Simulation summary

triclinic GaCuCl2I2 in P1, triclinic, neutral missing gallium atom, 36-atom supercell by PBEsol -> computed largest E_g near the Fermi energy 0.962 eV, computed occupied-unoccupied gap 0.000 eV
zirconium monotelluride, neutral zirconium antisite on the tellurium site in a sheet, 36-atom supercell by PBEsol (remark: doubtful) -> total spin magnetic moment of the cell 0.427 μB, maximum spin magnetic moment on a single atom 0.040 μB
tetragonal CuCeOTe in P4/nmm, tetragonal by PBEsol -> total magnetic moment per atom 0.25 μB/atom
tetragonal InAg2BSe4 in I-4, tetragonal, bismuth substituting for selenium, 1-in-16 replacement by AK13 -> total spin magnetic moment of the cell 1 μB
monoclinic La2C2N4ClF in Pm, monoclinic by RS-DDH -> computed band gap 5.10 eV
hexagonal RuTiP in P-62m, hexagonal by HLE17 -> electronic density of states near the Fermi level (within about 0.2 eV) 0.790 states/eV per atom
trigonal TiTa2Si2C5 in P3m1, trigonal, germanium substituting for carbon (next to 4 Si), 1-in-15 replacement by PBEsol -> electronic density of states near the Fermi level (within about 0.4 eV) 0.316 states/eV per atom
rhombohedral Sn3Se4 in R-3m, rhombohedral, two-dimensional crystal, 2-layer by r2SCAN+rVV10 -> workfunction 5.18 eV
orthorhombic Al5InP6 in C222, orthorhombic, neutral missing phosphorus atom (next to 3 Al and 1 In), 24-atom supercell by SOGGA11-X -> computed largest E_g near the Fermi energy 1.770 eV, computed occupied-unoccupied gap 0.000 eV
trigonal WSc2Ba3O9 in P-3m1, trigonal, neutral missing barium atom (site 1 of 2), 30-atom supercell by r2SCAN -> maximum spin magnetic moment on a single atom 0.403 μB
monoclinic CuScSrTe3(010) surface in P2_1/m, monoclinic, film 8.4 angstroms in thickness by r2SCAN+rVV10 -> ionisation energy 4.95 eV
hexagonal yttrium sesquioxide in P-3m1, trigonal, fluorine substituting for oxygen (6-fold site), 1-in-18 replacement by r2SCAN -> unit-cell parameter a 3.692 Å, unit-cell parameter c 5.769 Å, average distance from the dopant site to its 6 nearest neighbors 2.674 Å, volume change per atom 0.638 %
Pt2CoZr, thin (100)-oriented layer, thickness ≈ 8 Å, indexed as {110} in the underlying tetragonal cell, Fe substituted for the outermost Co by PBEsol+DMFT -> largest long-lived d-shell local moment in the paramagnetic state 2.816 μB, max. instantaneous d moment 2.922 μB
Nb6RuAu in Pm-3, Cu substituting for Ru, 1 in 4 by HSE06 -> substitution energy E_sub 1.94 eV
monoclinic NbTaO5 in P2/m, monoclinic by DD-RSH-CAM -> computed largest E_g near the Fermi energy 4.009 eV, computed occupied-unoccupied gap 4.009 eV
triclinic CrW3B4 in P1, triclinic by r2SCAN -> unit-cell parameter a 3.072 Å, unit-cell edge length b 3.086 Å, unit-cell parameter c 8.599 Å
rhombohedral ordered In0.75Ga0.25As0.25Sb0.75 in R3m, rhombohedral by SevenNet-l3i5 (machine-learned potential) -> atomic volume 33.2 A^3/atom
monoclinic ordered Hf0.2Zr0.8Se2 in C2/m, monoclinic, neutral missing selenium atom (site 3 of 5), 30-atom cell, chemical potentials of the pure elements by r2SCAN+D3(BJ) -> defect formation energy 3.57 eV
Zr6CN5 in C2/m, As substituting for N (site 2 of 3), 20% As by PBEsol -> electronic density of states near the Fermi level (within about 0.4 eV) 0.300 states/eV per atom
tetragonal AlHg2AgSe4(100) surface in I-42m, tetragonal, film 9.0 angstroms in thickness by PET-OMat-S (machine-learned potential) -> surface energy 0.23 J m-2
tetragonal Cu2SrO2 in I4_1/amd, tetragonal, iridium substituting for strontium, Ir doping level: 25% by WC -> total spin magnetic moment of the cell 2.993 μB, maximum spin magnetic moment on a single atom 1.431 μB
monoclinic RuNb5 in C2/m, monoclinic, molybdenum substituting for niobium (site 1 of 3), 1-in-20 replacement by r2SCAN -> electronic density of states near the Fermi level (within about 0.4 eV) 0.774 states/eV per atom
monoclinic Zn2Cd3MgO6 in Cm, monoclinic, manganese substituting for zinc (site 1 of 2), 1-in-4 replacement by PBEsol (remark: doubtful: the moment doesn't fit the electron count, so bands are partly filled on this k-mesh) -> total spin magnetic moment of the cell 4.67 μB, maximum spin magnetic moment on a single atom 3.711 μB
NiPtBi2 in P-3m1, (11-20) surface, 8.5 Å film by N12 -> electronic density of states near the Fermi level (within about 0.2 eV) 0.597 states/eV per atom
monoclinic RuMo4Ti3N8 in Cm, monoclinic, neutral interstitial oxygen, 32-atom supercell by HISS -> electronic density of states near the Fermi level (within about 0.4 eV) 0.190 states/eV per atom
trigonal In3Pd2 in P-3m1, trigonal by r2SCAN -> electronic density of states near the Fermi level (within about 0.4 eV) 0.261 states/eV per atom
monoclinic Fe2NiSe4 in C2/m, monoclinic by r2SCAN (remark: doubtful) -> ΔE_f -0.29 eV atom⁻¹
tetragonal In5NiRh4(110) surface in P4/mmm, tetragonal, film 6.6 angstroms in thickness by r2SCAN -> surface energy 1.22 J m-2
PbTl2OsO6 in R-3, Zn substituting for Tl, 1 in 6 by PBEsol -> unit-cell parameter a 5.943 Å, unit-cell parameter c 14.25 Å, average distance from the dopant site to its 6 nearest neighbors 2.171 Å
monoclinic Pt2VSe4Te2 in C2/m, monoclinic, neutral interstitial copper, 27-atom supercell by HSE06+D3(BJ) -> electronic density of states near the Fermi level (within about 0.4 eV) 0.168 states/eV per atom, spin polarization near the Fermi level 8.13 %, total spin magnetic moment of the cell 5.763 μB, maximum spin magnetic moment on a single atom 1.879 μB
Sr3Pd6Sn3AsP2 in Fmm2 by optB88-vdW (remark: doubtful: it includes the strain energy of another functional's geometry) -> excess enthalpy over a mechanical mixture of I4mm SrPd2SnP and I4mm SrPd2SnAs -4.912 meV per atom
hexagonal SnTi4PN2(11-20) surface in P-6m2, hexagonal, film 4.7 angstroms in thickness by r2SCAN -> workfunction 3.71 eV